When tetragonal RhAgIr6 [P4/mmm] is calculated with r2SCAN, the incompressibility is 316 GPa. We ran SevenNet-0 (machine-learned potential) on trigonal Cd5ZnSSe5 [P3m1] (-3% biaxial strain parallel to (0001)) and found that its E_strain is 11.65 meV/atom and its mean biaxial stress (tension positive) is -2.170 GPa.